Simulation summary

| compound | symmetry | system | method | remark | result |
|---|---|---|---|---|---|
| gaseous SbH2(SiH3) | - | name: dihydrido(silyl)antimony | r2SCAN-D4//ωB97X-D3(BJ) | not checked against measurements; the ion is at best metastable | adiabatic electron affinity 0.05 eV; vertical electron detachment energy of the anion 0.94 eV |
| Si(111), with one H on each top Si atom | - | ordered monolayer of the alkene C13H26 (Si-H* + R-CH=CH2 → Si-CH2CH2R*, R = undecyl), 5.21 molecules per nm², 2 per cell | optB88-vdW on rev-vdW-DF2 geometries | not checked against measurements | reaction energy per molecule relative to the uncoated surface and gas-phase molecules (negative = favorable) -2.02 eV |
| clean Ru(0001) | - | (ethylcyclopentadienyl)(pyrrolyl)ruthenium adsorbed on a full inhibitor layer of bis(dimethylamino)dimethylsilane (bound by SiMe2(NMe2)2 → SiC6H17N2* + ½ H2; 1.9 per nm²), supercell area 1.57 nm², p_gas = 10 Pa | transition-state theory on rev-vdW-DF2//r2SCAN+rVV10 | not checked against measurements; it binds more strongly between the inhibitors; rates may be too high at low temperature; with estimated vibrations | log10(θ) at adsorption-desorption equilibrium for the intact molecule, 250 °C, reactions ignored -8.7 |
| 2H-molybdenum disulfide | P6₃/mmc, no. 194 | point defect Sr(Mo) | r2SCAN+rVV10 with HSE06 band edges | a lower state may be missing | ZPL position for hole capture by a center of charge -2 0.94 eV; lattice reorganization energy λ (h⁺ capture, initial q = -2) 0.06 eV; emission FWHM at 300 K for hole capture in charge state -2 0.13 eV |